Calculated properties

- intermetallic Ru$_2$RhAl$_3$ (P$\bar{3}$m1, trigonal): WC (remark: doubtful: it includes the strain energy of another functional's geometry) energy of mixing from RuAl and RhAl in the Pm-3m structure -26.05 meV/atom